Q: What does r2SCAN give for Ag-site Pd in PtAgCu2 intermetallic [#123] (1 in 8)?
A: The a is 2.803 Å, the cell length c is 7.028 Å, the mean distance between the dopant and its 12 nearest neighbours is 2.708 Å and the relative variation of the volume per atom is -0.457 %.

Task: estimate the rev-vdW-DF2 result for Ge6AsNO8F6 [#146].
Answer: threshold energy for strong absorption (10 per micrometer) 2.699 eV, R(589 nm) 13.40 %, real refractive index (589 nm) 2.155, optical extinction coefficient at a wavelength of 589 nm 0.000, real refractive index (193 nm) 1.859 and optical extinction coefficient at a wavelength of 193 nm 1.131

Task: estimate the HSE06 result for zinc vanadium oxide (ZnVO3) [#2].
Answer: a 5.360 Å, lattice parameter b 5.505 Å, cell length c 5.806 Å, calculated density 3.934 g/cm³, average nearest-neighbour interatomic distance 1.807 Å and shortest interatomic contact 1.688 Å

Task: estimate the PBEsol result for ordered Ba0.5Sr0.5Cl2 [#166].
Answer: hole effective mass (harmonic mean over directions) 1.157 m_0, shear modulus (VRH average) 13.50 GPa, VRH-averaged elastic modulus E 35.97 GPa, elastic stiffness constant C11 52.08 GPa and elastic stiffness constant C12 26.14 GPa

Task: estimate the PBEsol+D3(BJ) result for a (0 1 0)-oriented surface of Cs2PbSbH [#11] (7.0 Å film).
Answer: ionization potential (IP) 2.7 eV

Q: What does HSE06 give for a (1 0 1)-oriented surface of Sc3RhCo2 intermetallic [#123] (5.9 Å film)?
A: The calculated energy band gap is 0.0 eV.

Task: estimate the PBEsol result for Ga substituting for Co in CoSn2 [I4/mcm] (1 in 8).
Answer: D(E) averaged from about 0.4 eV below to about 0.4 eV above EF 0.545 states/eV per atom

Q: What does HISS give for a (0001)-oriented surface of Mg4PdZn2 intermetallic [#166] (7.2 Å film) (remark: doubtful: it includes the strain energy of another functional's geometry)?
A: The γ_surf is 0.8 J/m².